Simulation summary

crystal	symmetry	system	theory	remark	magnetization M [μB per atom]	expt.
rock-salt CoO	Fm-3m	+1.6% biaxial strain in the (110) plane, other dimensions held	GGA-PBEsol	not the ground state	1.41	-
Fe7Pd2	P-3m1	fixed Fe7Co2 cell	GGA-PBEsol	-	2.00	-
ZrCrSe4	P2/m	-	SCAN	-	0.40	-
VSn3Se8	P-3m1	-	v2-sregTM	-	0.11	-
Fe4Al	I4/m	-	GGA-PBEsol	-	1.69	-
CoAgCu2	Pmm2	-	r²SCAN	-	0.48	-
Cr2MoCu12	I4/m	-	PBEsol+SOC	-	0.48	-
FeCoMn4	P21/m	fixed FeCoNi4 cell	HSE	-	3.16	-
Fe3Si	Fm-3m	-	HSE	-	2.07	saturation moment per atom = 1.27 μB (D0_3, 6.5 K, bulk, prepared at 800 C)
CrSbS4	-	sheet	rev-vdW-DF2	not the ground state	0.44	-
SrAu3Ni2	P6/mmm	-	GGA-PBEsol	-	0.04	-
Ba2CuFeO3S	P4/nmm	(100) biaxial strain, ε∥ = -3.6%, ε⊥ = 0	GGA-PBEsol	-	0.53	-
PbVS3	Cmc21	fixed BaVS3 cell	r²SCAN	-	0.20	-
RhNi3Cu4	I4/mmm	at 15 GPa	GGA-PBEsol	-	0.13	-
FePd5Sb	P4/mmm	uniaxial [110] strain of -2.25%	HSE	-	0.00	-
Rh3Pt2Ni	C2/m	-	GGA-PBEsol	-	0.19	-